Calculated properties

Within vdW-DF, a neutral Li vacancy (next to 12 Li) in Li4Sr (P63/mmc) (30-atom cell) is found to have a density of states within about 0.4 eV of the Fermi level of 0.620 states/eV per atom.

monoclinic NbTaAsP (Cm) (ε_biaxial = -0.75%, strain plane (010) in the ordered-cell basis) was studied in PBE, where its density of states within about 0.4 eV of the Fermi level equals 0.235 states/eV per atom.

Within optB88-vdW, Ti3VSi8 (C222) is found to have a density of states within about 0.4 eV of the Fermi level of 0.315 states/eV per atom.

Within optB88-vdW, orthorhombic Ir5Ru3 (Amm2) is found to have a density of states within about 0.4 eV of the Fermi level of 1.020 states/eV per atom.

S substituting for C (next to 3 Nb and 3 Ti) in Ti3NbAl2C2 (P3m1) (1 in 8) was studied in r2SCAN+SOC, where its density of states within about 0.4 eV of the Fermi level equals 0.369 states/eV per atom.

Within rev-vdW-DF2, a neutral sulfur antisite on the selenium site in trigonal WZrS3Se (P3m1) (supercell of 24 atoms) is found to have a density of states within about 0.4 eV of the Fermi level of 0.199 states/eV per atom.

Te substituting for P in MoP (P3m1) (under -0.8% of biaxial strain in the (0001) plane, 1 in 18) was studied in PBEsol, where its density of states within about 0.4 eV of the Fermi level equals 0.380 states/eV per atom.

Within PBEsol, orthorhombic NiSi (nickel monosilicide) (Pmmn) is found to have a density of states within about 0.4 eV of the Fermi level of 0.274 states/eV per atom.

A neutral silicon antisite on the cobalt site in tetragonal NiCoHfSi2 (I-4m2) (supercell of 25 atoms) was studied in r2SCAN, where its density of states within about 0.4 eV of the Fermi level equals 0.376 states/eV per atom, its spin polarisation near the Fermi level equals -13.36 % and its largest spin moment on one atom equals 0.809 μB.

Within optB88-vdW, Mn5Si3-type pentatitanium trisilicide is found to have a density of states within about 0.4 eV of the Fermi level of 0.713 states/eV per atom.

Within r2SCAN, As substituting for Si (site 3 of 4) in Sn2GeSi2 (Imm2) (12.5% As) is found to have a density of states within about 0.4 eV of the Fermi level of 0.143 states/eV per atom.

Within LDA, tellurium-site bismuth (next to 3 V) in trigonal VWS2Te2 (P3m1) (1 of 8 replaced) is found to have a density of states within about 0.4 eV of the Fermi level of 0.449 states/eV per atom, a spin polarisation near the Fermi level of -11.51 %, a net spin moment of the cell of 3.188 μB and a largest spin moment on one atom of 0.755 μB.

Within RPBE, orthorhombic Al3CuNi2 (Cmmm) is found to have a density of states within about 0.4 eV of the Fermi level of 0.301 states/eV per atom.

trigonal AuLi2Mg3 (P-3m1) was studied in PBE, where its density of states within about 0.4 eV of the Fermi level equals 0.310 states/eV per atom.

A neutral Si vacancy (next to 4 Ge) in SnSi2CGe2 (Imm2) (30-atom cell) was studied in LDA, where its density of states within about 0.4 eV of the Fermi level equals 0.177 states/eV per atom.

A neutral Co vacancy in CoS2 (Pa-3) (24-atom cell) was studied in PBEsol, where its density of states within about 0.4 eV of the Fermi level equals 0.542 states/eV per atom, its spin polarisation near the Fermi level equals 19.39 % and its largest spin moment on one atom equals 0.503 μB.